* (11-20) Hf<sub>3</sub>NbC<sub>2</sub>Si<sub>2</sub> surface in P3m1, trigonal, 8.0 Å film: r2SCAN+rVV10 calculated band-gap energy 0.0 eV
* Pd<sub>16</sub>Se<sub>7</sub> in I-43m, cubic, Mn replacing Pd (6-fold site), 1 in 32: r2SCAN+rVV10 electronic DOS in a window of about ±0.4 eV centered on the Fermi energy 0.523 states/eV per atom, spin polarization ratio near the Fermi energy 1.39 %, net spin magnetization integrated over the cell 4.844 Bohr magnetons, maximum spin magnetic moment on a single atom 4.361 Bohr magnetons
* Mg<sub>4</sub>Rh<sub>3</sub>Ni in R-3m, rhombohedral: DFT (r2SCAN) electronic DOS in a window of about ±0.4 eV centered on the Fermi energy 0.516 states/eV per atom
* WP2 in Cmc21, Li substituting for W, 12.5% Li: DFT (r2SCAN) electronic DOS in a window of about ±0.4 eV centered on the Fermi energy 0.235 states/eV per atom
* (1 0 0) orthorhombic NaBF<sub>4</sub> surface, 10.2 Å film: DFT (LDA) calculated band-gap energy 7.8 eV
* Fe<sub>3</sub>As in P6<sub>3</sub>/mmc, hexagonal: mBEEF electronic DOS in a window of about ±0.2 eV centered on the Fermi energy 0.507 states/eV per atom, spin polarization ratio near the Fermi energy -10.50 %, maximum spin magnetic moment on a single atom 2.550 Bohr magnetons
* NbMoS<sub>2</sub>Se<sub>2</sub> in P3m1, trigonal, Sb replacing Se (next to 3 Nb), 1 in 8: r2SCAN+D3(BJ) lattice parameter a 3.279 Å, unit cell dimension c 12.93 Å, ⟨d⟩ from the doped site to its 3 NNs 2.923 Å, change in average atomic volume 0.681 %
* Nb5Mo3 in P4/mmm: SevenNet-0 (machine-learned potential) formation energy from the elements -0.2 eV atom⁻¹